First-principles data

fcc Rh(111) with surface roughness modeled by 0.75 monolayer of extra Rh atoms at randomly chosen lattice positions, configurational average (2 samples), supercell area A = 100 Å² by DFT-r2SCAN (remark: not checked against measurements) => k∥-conserving fraction of electron reflection 0.32, interband reflection probability of electrons 0.47
a-In-Ga-Zn-O (In:Ga:Zn = 2:1:3) containing an O_i defect, site that forms a peroxide in charge state 0, with one O bonded to In at 2.09 and 2.19 Å and the other to In at 2.20 Å and Zn at 2.24 Å by DFT-r2SCAN (remark: a learned potential made the glass; not checked against measurements, and a related check on crystals missed; one site in one model) => trap level Et − Ev (0/2−) 0.29 eV
CsCl-type NiAl Σ3 (111)[1-10] symmetric tilt boundary with Si replacing Ni, 3.52 at/nm² of solute by PBEsol + Landauer transport (remark: the same calculation in r2SCAN missed its lab check on pure metals' clean boundaries; may not be converged) => solute contribution to the specific grain boundary resistance 0.365 fΩ m², RA 1.04 fΩ m², mean probability of electron backscattering at the interface 53.1 %, G/A (Landauer) 0.5088 ×10¹⁵ S/m²
HfSi [Pnma], (101) surface, outer planes as cut: Hf/Hf/HfSi/Si at depths of 0.0/0.4/1.5/1.9 Å, axes: 6.9 × 3.8 × 5.2 Å by RPBE//rev-vdW-DF2 (remark: not checked against measurements) => work function Φ 3.59 eV
isolated Li⁰–Ga⁰ atom pair, most stable electronic state found, E = 0 for the dissociated atoms by scalar-relativistic LDA (remark: not checked against measurements) => two-body interaction energy at 0.7 Å separation 74.15 eV, two-body interaction energy at 0.8 Å separation 45.33 eV, two-body interaction energy at 0.9 Å separation 28.78 eV, two-body interaction energy at 1 Å separation 18.95 eV, two-body interaction energy at 1.1 Å separation 12.82 eV, two-body interaction energy at 1.2 Å separation 8.791 eV
Mo(110)-(2×1) with 0.5 ML of O in threefold hollow sites, surface Mo atom (bonded to O and 10 Mo, and to C of the adsorbate; 0.9 Å below the adsorbate-free surface's top heavy atom) beside intact adsorbed 1,3-dimethylimidazol-2-ylidene, areal coverage of 0.89 per square nanometer by r2SCAN+rVV10 => Mo-O bond distance 2.09 angstrom, smallest bonded Mo–Mo distance 2.59 angstrom, maximum bond distance r_max(Mo–Mo) 3.36 angstrom, r(Mo_surf–C_ads) 2.30 angstrom
AlN glass, reaction Al-N + NH3 → Al-NH2 + H-N of one molecule with one Al-N bond, at one 1.86 Å bond picked for a low product, with the attacked Al bonded to 4 N, and the leaving N to 4 Al at angles of 94°, 101° and 139° to the bond by r2SCAN on r2SCAN+rVV10 geometries (remark: barely checked against measurements; a learned potential made the glass; other bonds change too; probably about 0.2 eV too low, to judge by coupled cluster on molecules; the search is unsure in glasses with a metal; next to no barrier is left with zero-point energy; the attacked bond doesn't fully break) => transition-state energy above the molecule's lowest state beside the bond 0.10 eV
a-TiO2 (4.1 OH/nm²), tricarbonyl(trimethylenemethane)ruthenium adsorbed on a full inhibitor layer of (dimethylamino)trimethylsilane (bound by SiMe3(NMe2) + H* → SiC3H9* + C2H7N; 3.4 per nm²), less one molecule per cell,, 1.46 nm² surface unit cell by HSE06-D3(BJ)//r2SCAN+rVV10 (remark: not checked against measurements; one patch of a glass that a learned potential made) => energy of molecular adsorption, with negative values meaning bound -0.67 eV